Simulation summary

compound; system; functional; remark; result
reaction dmbd* + O* → CH3C(CH2)C(CH2)CH2* + OH* on Ru(10-15); dmbd: 2,3-dimethylbutadiene; RPBE//rev-vdW-DF2; not checked against measurements; reaction energy relative to isolated adsorbed species, without coadsorbate interactions 0.35 eV
H transfer from adsorbed CH3CH2OH to adsorbed acac, giving Hacac* + CH3CH2O*, on Ir(111); Hacac: acetylacetone (enol), acac: acetylacetonate; r2SCAN+rVV10//rev-vdW-DF2; not checked against measurements; reaction energy relative to isolated adsorbed species, without coadsorbate interactions 0.14 eV
CHCHCCHCH* → CHCHC* + C2H2* on Mo(110); -; RPBE//rev-vdW-DF2; not checked against measurements; reaction energy relative to isolated adsorbed species, without coadsorbate interactions -0.75 eV
the reaction MoCl2* → MoCl* + Cl* on Si-terminated tetragonal MoSi2(112); -; RPBE//rev-vdW-DF2; this method puts whole depositions too far uphill; reaction energy relative to isolated adsorbed species, without coadsorbate interactions -0.37 eV
CF3C(O)CC(O)CF(O)O* → CF3C(O)CCO* + OCFO* on Cu(111); -; optB88-vdW//rev-vdW-DF2; not checked against measurements; reaction energy relative to isolated adsorbed species, without coadsorbate interactions -1.33 eV
α-cristobalite SiO2(101) with 4.9 single silanols per nm²; "reaction O-Sn(NMe2)3* + OH → O-Sn(NMe2)2(OH)* + NMe2 (ligand's substitution by a radical; following O-H* + Sn(NMe2)4 → O-Sn(NMe2)3* + HNMe2; the grafted Sn is bonded to one O of the surface), 1.63 nm² cell"; rev-vdW-DF2//r2SCAN+rVV10; not checked against measurements; "E_rxn (separated products vs. separated reactants) -1.39 eV; energy of reaction from isolated reactants to isolated products, at the best site identified -1.45 eV; reaction energy ΔE, separated reactants → adsorbed products (before desorption) -2.04 eV; energy needed to release the adsorbed product into the gas phase 0.65 eV"
stepped silicon (001)-(2×1) surface, rebonded SB edge structure, all other surface sites capped by H; "reaction GeH3* + H* → GeH2* + H2(g) (elimination from an adsorbed fragment; the group's H leaves with the other site's H, and its Ge atom bonds to that site) at two neighbouring rebonded atoms at a step's foot (Si-GeH3 and Si-H), A = 4.73 nm² per surface cell"; RPBE//r2SCAN+rVV10; not checked against measurements; "ΔE_rxn (separated products) 0.87 eV; ΔE_r to the adsorbed product state, prior to desorption 0.90 eV; energy needed to release the adsorbed product into the gas phase -0.04 eV"
reaction Rh(CH3C(O)CHC(CH2)O)(acac)2* → Rh(acac)2* + CH3C(O)CHC(CH2)O* on Rh(211); acac: acetylacetonate; optB88-vdW//rev-vdW-DF2; this method puts whole depositions too far uphill; reaction energy relative to isolated adsorbed species, without coadsorbate interactions -0.55 eV
amorphous Si3N4 surface with 4.3 NH2 nm⁻² and 4.3 NH nm⁻²; "reaction Si(OH)(OtBu)3 → C12H27O4Si* + H* (by O-H scission, opening one of the surface's Si-N bonds; Si(OH)(OtBu)3 = tris(tert-butoxy)(hydroxy)silane), A = 1.16 nm² per cell"; ωB97M-V//r2SCAN+rVV10; "not checked against measurements; its edge-sharing tetrahedra may be unusually reactive; one patch of a glass that a learned potential made; the slab has a lower form"; reaction energy from the separated reactants to the adsorbed products, with the surface annealed -1.95 eV
splitting of chemisorbed Ru(OH) into adsorbed RuO and a hydrogen adatom on Al-terminated RuAl(100); -; optB88-vdW//rev-vdW-DF2; this method puts whole depositions too far uphill; reaction energy relative to isolated adsorbed species, without coadsorbate interactions -0.09 eV
reaction NiCp(NO)* → Ni(Cp)* + NO* on Ni/Si-terminated NiSi(111); -; optB88-vdW//rev-vdW-DF2; this method puts whole depositions too far uphill; reaction energy relative to isolated adsorbed species, without coadsorbate interactions -0.95 eV
anatase TiO2(001) ALD starting surface with 4.7 terminal hydroxyls (OH) per nm²; reaction O-H* + AlMe3 → O-AlMe2* + CH4 (first ligand exchange), A = 1.28 nm² per surface cell; RPBE//r2SCAN+rVV10; "not checked against measurements; other bonds change too"; "E_rxn (separated products vs. separated reactants) -1.81 eV; reaction energy ΔE, separated reactants → adsorbed products (before desorption) -1.44 eV"
CH3NHCH2* ⟶ CH3NHCH* + H* at the Si-terminated (011) facet of RhSi (MnP structure type, lattice constants b < a < c); -; optB88-vdW//rev-vdW-DF2; not checked against measurements; reaction energy relative to isolated adsorbed species, without coadsorbate interactions 0.29 eV
W (110), bare; reaction TaCl5 → TaCl4* + Cl*, A = 1.13 nm² per cell; rev-vdW-DF2//r2SCAN+rVV10; not checked against measurements; reaction energy from the separated reactants to the adsorbed products, with the surface annealed -4.94 eV
surface reaction NH3(ads) + Br(ads) → NH2(ads) + HBr(ads) on Si-terminated C49 TiSi2(021) (a < c < b setting); -; rev-vdW-DF2; not checked against measurements; reaction energy relative to isolated adsorbed species, without coadsorbate interactions 0.71 eV